DFT results

A neutral Ni vacancy in Mg3Ni4Si4 (space group Immm) was studied in DFT-r2SCAN, where its change of the net moment by a vacancy equals 0.00 μB.